compound & symmetry & system & functional & remark & core energy (core radius b, mean of the Ga and P cores) [eV/Å] & line energy (core, elastic and stacking fault parts, mean of the Ga and P cores) [eV/Å] & prelogarithmic elastic factor [eV/Å] & excess volume per unit length (mean of the Ga and P cores) [Å³/Å] \\
\hline
GaP (gallium monophosphide) & F$\bar{4}$3m, #216 & 90° partial dislocation of Shockley type, Burgers vector 1/6⟨112⟩, line along ⟨110⟩, glide plane (111), core structure: glide set, with the double-period reconstruction, dipole array with cores 19 Å apart & DFT (r2SCAN) & not checked against measurements & 0.222 & 0.631 & 0.186 & 0.5 \\